First-principles data

Within r²SCAN, a 4H-decorated Si vacancy near the Si2N2O/Si(001) interface (Si side of interface 1, d = 3.5 Å) (remark: one site in one model; a broken-symmetry spin state; not checked against measurements) is found to have an E_b relative to 4 free H atoms (positive if bound), at fixed charge q = 0 of 12.96 eV, a binding energy relative to 4 free H atoms (positive if bound), Fermi level at the VBM of Si of 12.96 eV and an energy to remove 4 H atoms to the free-atom limit, Fermi level at the Si midgap of 12.96 eV.